According to PBEsol, the band of the symmetric C-H stretch of CH3 bonded to Si (6 modes per cell) on amorphous SiO2 with 4.1 Si-CH3 per nm² (1.5 nm² cell) (remark: not checked against measurements; one small patch, and a learned potential made the glass) has an infrared band strength per cell for out-of-plane polarisation of 4.3 km/mol.
According to rev-vdW-DF2 on r²SCAN+rVV10 geometries, one Rh atom on a perfect, vacancy-free 1H-MoTe<sub>2</sub> ML sheet (freestanding) (remark: the same calculation in r2SCAN+rVV10 missed its lab check) has a binding energy at the most stable site, relative to the free atom (positive = bound) of 4.33 eV and a transition-state energy for penetration relative to the free atom of -2.58 eV.
According to PBEsol + Boltzmann transport with a constant mean free path, anti-NiAs-type rhodium monoboride (r2SCAN structure) (remark: not checked against measurements) has an orbital MR (B ⊥ I, Bλ = 100 T nm, three-axis average) of 0.42 %, an orbital MR (B ⊥ I, Bλ = 1000 T nm, three-axis average) of 27 %, a relative resistivity change from orbital motion in a longitudinal magnetic field, averaged over three axes at Bℓ = 100 T nm of 0.18 % and a relative resistivity change from orbital motion in a longitudinal magnetic field, averaged over three axes at Bℓ = 1000 T nm of 11 %.
According to ωB97M-V//PBE0-D3(BJ), gaseous TaH (remark: spin-orbit coupling is treated only roughly; a ground state's spin is unsure) has a ground-state spin multiplicity of 3.
According to harmonic transition-state theory on r²SCAN+rVV10//rev-vdW-DF2, the reaction Sc(Me-amd)3* + H* → Sc(Me-amd)2* + HMe-amd* on Al/Sc-terminated Al3Sc(111) (HMe-amd: N,N'-dimethylacetamidine, Me-amd: N,N'-dimethylacetamidinate) (remark: the same calculation in rev-vdW-DF2 missed its lab check on barriers; the saddle is only one stage's, and another may be higher; DFT didn't follow the whole path) has a common logarithm of the rate constant of the forward reaction in s⁻¹ per site, at 200 °C and unit coverages of -0.9, a common logarithm of the rate constant of the forward reaction in s⁻¹ per site, at 300 °C and unit coverages of 1.6, a common logarithm of the rate constant of the forward reaction in s⁻¹ per site, at 400 °C and unit coverages of 3.4 and a log₁₀(k_−1/s⁻¹), reverse step, per site with θ = 1 for each reacting adsorbate, T = 300 °C of 4.5.
According to rev-vdW-DF2, the conversion of adsorbed MoF<sub>5</sub> and adsorbed SiCl<sub>3</sub> into adsorbed MoF<sub>4</sub> and adsorbed SiCl<sub>3</sub>F on Si-terminated Mo<sub>3</sub>Si(110) (remark: this method puts whole depositions too far uphill; a bond is so stretched that an adsorbate may be little more than its pieces) has a reaction energy for separately adsorbed reactants and products of 0.15 eV.
According to r²SCAN-D4//ωB97X-D3(BJ), dissociative electron attachment to gas-phase MnOBr yielding MnBr⁻ + O (remark: not checked against measurements) has a reaction threshold energy from thermochemistry at 0 K of 3.08 eV.
According to CCSD(T)//ωB97X-D3(BJ), gaseous Si(SiH3)Cl (name: chloro(silyl)silicon) (remark: not checked against measurements) has a vertical first electron affinity of 1.42 eV, an EA (adiabatic) of 1.64 eV and a vertical photodetachment energy of the anion of 1.83 eV.
According to HSE06, Cu incorporated on the Ti sublattice (CuTi) in anatase (titanium dioxide) (charge +2, spin 5/2, about Cs symmetry, nucleus: Ti with 6 O at 1.83 to 2.32 Å, 3.33 Å from the atom with the most spin) (remark: a lower, rearranged state exists) has an atomic spin population (Voronoi partitioning) of -0.037 electrons, a PAW-sphere s spin population of the atom of -0.002 electrons, an atomic p spin population ρ<sub>p</sub> (PAW sphere) of -0.005 electrons and a d-projected spin magnetization within the atom's PAW sphere of -0.035 electrons.
At the r²SCAN level, an O atom (bonded to 4 In; 2.83 Å from the defect) (the higher in coupling of 2 such) at an O vacancy holding one H (charge +1; as H on metal; the missing O was bonded to 4 In; nearest metals In at 1.9 Å, In at 2.2 Å, In at 2.3 Å, In at 2.5 Å and In at 3.7 Å) in In<sub>2</sub>O<sub>3</sub> in the amorphous phase (remark: such values missed their lab check; a learned potential made the glass; the sign means little, as η is near 1) shows a nuclear quadrupole coupling constant C_Q of ¹⁷O of 2.77 MHz and an asymmetry η<sub>Q</sub> of the quadrupole coupling tensor of 0.93.
According to HSE06 on r²SCAN geometries, an H atom (of a hydroxyl; nearest O at 0.992 and 1.73 Å; its O has Zn at 1.90 Å (which has 4 O), In at 2.12 Å (5 O)) at interstitial H (charge -1; as a hydroxyl; nearest metals Zn at 2.5 Å, In at 2.7 Å, In at 2.7 Å, Ga at 2.9 Å and Ga at 3.6 Å) in amorphous InGaZnO4 of low density (4.75 g/cm³) (remark: such values missed their lab check, which had only other elements; a learned potential made the glass; it may ionize in a larger cell; metals trap two of the electrons, and in HSE06 such forms are almost never as stable as charge +1) has a C_Q(²H) of 0.211 MHz and an asymmetry η<sub>Q</sub> of the quadrupole coupling tensor of 0.11.
At the r²SCAN+rVV10//rev-vdW-DF2 level, CCH<sub>2</sub>CH<sub>2</sub>C(ads) → CCH<sub>2</sub>CHC(ads) + H(ads) on the Ir(211) surface (remark: the same calculation in rev-vdW-DF2 missed its lab check) shows an activation energy (E<sub>a</sub>) relative to the adsorbed reactant state of 0.89 eV.
According to transition-state theory on r²SCAN+rVV10, one Xe atom in a-BN with sp² hybridization (at one cell's bottleneck, in a ring of 9 B and 9 N atoms, centred 1.52 Å from the nearest atom of the undisturbed glass, closest contact Xe to B 2.63 Å) (remark: not checked against measurements; the glass is a bond-switching model; bonds of the glass change; uncertain by an order of magnitude or more; a real film may be far more permeable) has a base-10 logarithm of the gas permeability of that cell in mol/(m·s·Pa) at 25 °C in the dilute limit of -95.5, a base-10 logarithm of the gas permeability of that cell in mol/(m·s·Pa) at 200 °C in the dilute limit of -65.5 and a base-10 logarithm of the gas permeability of that cell in mol/(m·s·Pa) at 400 °C in the dilute limit of -50.3.
According to r²SCAN+rVV10, the etch step (*Ge)2(*SiCl)GeCl + Cl2(g) → (*Ge)2GeCl2 + *SiCl2 (Cl2 breaking the Ge-Si dimer bond) on Si0.5Ge0.5(100)-(2×1), with one Cl on each dimer atom (at the Ge that starts bonded to Cl at 2.16, Ge at 2.44, Ge at 2.45 and Si at 2.47 Å, whose 2.47 Å bond breaks, 1.22 nm² cell) (remark: a state is metallic, and so sensitive to the k-mesh; its k-points omit Γ, so the gap may be too wide; one random arrangement of the alloy) has a calculated thin-slab energy gap at the reaction saddle point, taking surface states into account of 0.00 eV.
According to RPBE//rev-vdW-DF2, NH2 adsorbed on Al-terminated γ-TiAl(110) (remark: the same calculation in rev-vdW-DF2 missed its lab check) has a formation energy with NH<sub>3</sub>(g) and H<sub>2</sub>(g) as reference states of -0.60 eV.
At the r²SCAN+rVV10//rev-vdW-DF2 level, the reaction AlF2I* → AlFI* + F* on Al/Rh-terminated RhAl(110) (remark: the same calculation in rev-vdW-DF2 missed its lab check; a pose with a barely broken bond is lower) shows an activation energy (E<sub>a</sub>) relative to the adsorbed reactant state of 0.67 eV.
At the HISS level, Ca on Zr's site in monoclinic ZrO2 (P21/c) (net spin 0 μB at charge 0 and 1 μB at charge -1) (remark: one charge is never the lowest (negative U); one vibration describes it poorly; such values missed their lab check) shows an effective vibrational energy ħΩ of the charge 0 state along the 0/-1 configuration coordinate of 86 meV, a HR factor, q = -1, starting at the q = 0 geometry of 100 and an effective vibrational energy ħΩ of the charge -1 state along the 0/-1 configuration coordinate of 38 meV.
According to r²SCAN, an In atom (neighbours O at 2.06, 2.09, 2.15, 2.15 and 2.20 Å; nearest metal Zn at 2.97 Å; 5.11 Å from the defect) at an O vacancy holding one H (charge 0; as H on metal; the missing O was bonded to 1 In, 2 Ga and 1 Zn; nearest metals Ga at 1.7 Å, Ga at 1.9 Å, Zn at 1.9 Å, In at 2.6 Å and Ga at 3.2 Å) in amorphous InGaZnO_x (In/Ga/Zn molar ratio 1/3/6) (remark: not checked against measurements; a learned potential made the glass; this method's Ga and In couplings were 30 to 70% too small in two measured radicals; the isotropic part lacks core polarization; this form is never the stable one in HSE06) has an a<sub>iso</sub>(¹¹⁵In) of 86.1 MHz, a smallest-magnitude eigenvalue of the In-115 hyperfine matrix of 83.0 MHz, a ¹¹⁵In hyperfine coupling tensor principal component (intermediate in magnitude) of 83.6 MHz and a principal hyperfine parameter A<sub>ii</sub> of ¹¹⁵In (largest in magnitude) of 91.6 MHz.
According to r²SCAN+rVV10, the reaction O-Sn(NMe2)3* + H2O → O-Sn(NMe2)2(OH)* + HNMe2 (co-reactant's ligand exchange; following O-H* + Sn(NMe2)4 → O-Sn(NMe2)3* + HNMe2; the grafted Sn is bonded to one O and one OH of the surface) on hydroxylated rutile SnO<sub>2</sub>(110) (4.7 terminal OH nm⁻², 4.7 bridging OH nm⁻²) (1.29 nm² cell) (remark: not checked against measurements; includes a rearrangement after desorption; other bonds change too; sensitive to the slab's thickness) has a desorption energy of the gaseous product of -0.47 eV.
According to DD-PBE0 on r²SCAN geometries, one additional K atom in an amorphous SiO<sub>2</sub> network carrying one OH group per six Si atoms (charge +1, Fermi level at mid-gap, mean over cells' lowest sites) (remark: not checked against measurements; the glass is a bond-switching model) has a solution energy referenced to the isolated K atom of -4.10 eV.
According to r²SCAN, the vacancy-F pair (V<sub>Ge</sub>–F<sub>i</sub>) in germanium (net spin 1 μB at charge 0 and 2 μB at charge -1) (remark: the spin is unsure; depends on the cell's size; from an extrapolated curve; such barriers missed their lab check, and real ones can be far lower) has a classical electron trapping barrier from configuration-coordinate potential energy curves, defect charge 0 before capture of 0.17 eV.
At the ωB97M-V/SMD//B3LYP-D4 with no outer waters and a literature proton hydration energy level, the acid dissociation [CrCl<sub>2</sub>(H<sub>2</sub>O)<sub>4</sub>]⁺ ⇌ [CrCl<sub>2</sub>(OH)(H<sub>2</sub>O)<sub>3</sub>] + H⁺ in water (remark: this method missed its lab check; the method's mean absolute error on like measurements is 4.1 log units) shows a −log₁₀ K<sub>a</sub> (T = 25 °C) of 1.1 and a standard Gibbs free energy change for the reaction at 25 °C of 6.3 kJ/mol.
At the ωB97M-V//ωB97X-D3(BJ) level, the gas-phase dissociative electron attachment e⁻ + GaH2(OEt) → GaH(OEt) + H⁻ (remark: not checked against measurements) shows a reaction threshold energy from thermochemistry at 0 K of 2.60 eV.
At the PBE0-D3(BJ) on r²SCAN+rVV10 geometries level, one HF molecule in porous organosilicate glass (SiCOH) with two methyl groups to three Si (modelled as Si27C18O45H54) (at one cell's bottleneck, centred 2.56 Å from the nearest atom of the undisturbed glass, closest contact H to H 1.92 Å) (remark: not checked against measurements; the glass is a bond-switching model; a lower path may be missing) shows a gas permeation barrier, taken as the maximum insertion energy along the easiest path through the glass with respect to the free gas of -0.17 eV and a diffusion activation energy E<sub>D</sub> (maximum along the most favourable pathway through the glass, measured from the most stable site) of 0.33 eV.
According to DD-r²SCAN, interstitial N (N<sub>i</sub>) in aluminum nitride (in its lowest form at each charge) (remark: not checked against measurements) has a V<sub>rel</sub> (q = -1, E<sub>F</sub> = VBM) of 10.0 Å3, a relaxation volume of the defect with charge -1, electron chemical potential at the CBM of 3.0 Å3, a formation energy shift per percent of tensile biaxial (001) strain, q = -1, at E<sub>F</sub> = E<sub>V</sub> of -341 meV/%, a lowest slope of formation energy vs. tensile strain among defect orientations, uniaxial stress along [100], charge -1, Fermi level at the valence band maximum of -156 meV/% and a formation energy change per unit tensile strain under [100] uniaxial stress, highest value over orientations, q = -1, E<sub>F</sub> at the valence band maximum of -51 meV/%.
According to optB88-vdW//rev-vdW-DF2, N adatom layer on HfN(100) terminated by both Hf and N atoms (1.03 nm² cell) (remark: not checked against measurements; the surface itself rearranges; the program warned about an electronic state) has an average formation energy per adsorbate at a coverage of 3.9 nm⁻², relative to gas-phase N<sub>2</sub> of 0.20 eV, an average formation energy per adsorbate at a coverage of 10.7 nm⁻², relative to gas-phase N<sub>2</sub> of 0.40 eV and an average formation energy per adsorbate at a coverage of 11.7 nm⁻², relative to gas-phase N<sub>2</sub> of 0.53 eV.
At the LDA level, Sc-doped m-HfO<sub>2</sub> (P21/c), 6.25 cat% Sc, with 1.56% compensating O vacancies (clamped to the polar phase's (111) plane at +2% biaxial strain, in its own lowest orientation, one quasi-random Hf30Sc2O63 cell) (remark: not checked against measurements) shows a minimum pseudocubic lattice parameter of 4.889 angstrom, an intermediate-length cell edge in the pseudocubic setting of 5.047 angstrom and a longest cell edge in the pseudocubic setting of 5.254 angstrom.
According to r²SCAN-D4//ωB97X-D3(BJ), the gas-phase oxidative addition Ru(CO)3 + CH4 → RuH(CH3)(CO)3 (remark: the same calculation in ωB97M-V missed its lab check on transition metals' reaction enthalpies) has an enthalpy change of the reaction at 298 K of -60.3 kJ/mol.
At the r²SCAN+rVV10//rev-vdW-DF2 level, N<sub>2</sub>H<sub>4</sub>* decomposition to NH<sub>2</sub>NH* + H* over Ru(0001) in the presence of coadsorbed ethylcyclopentadienyl (EtCp) at 1.9 nm⁻² (1.59 nm² cell) (remark: the same calculation in rev-vdW-DF2 missed its lab check on clean surfaces' barriers; any barrier to entering the layer is left out) shows an E<sub>TS</sub> − E(gas-phase reactant) of -0.43 eV.
At the r²SCAN level, fcc lithium (remark: not checked against measurements) shows an electron-phonon coupling constant λ of 0.374, a λ<sub>tr</sub> of 0.385 and an Allen-Dynes logarithmic average phonon frequency of 19.1 meV. In experiments on Li (phase not stated), the electron–phonon coupling constant is 0.41 (empirical, from tunnelling, Tc and specific heat).
According to transition-state theory on optB88-vdW//r²SCAN+rVV10, benzaldehyde adsorbed on amorphous Al<sub>2</sub>O<sub>3</sub> surface bearing 7.2 OH groups per nm² (1.11 nm² cell, gas at 10 Pa) (remark: not checked against measurements; one patch of a glass that a learned potential made; the slab has a lower form) has a log10 of the equilibrium fractional coverage by the intact molecule at 250 °C, ignoring reactions of -2.1.
According to B3LYP-D4/C-PCM, the third intermediate in the aqueous cleavage of the Si-Ge bond of Si(GeH3)2(OH)-GeH3 (a cluster model of SiGe) by water (3 further explicit waters, in pure water, associative path; at this point: with the bond broken and a new group on the center) has a Si–Ge distance to the leaving group of 4.552 angstrom.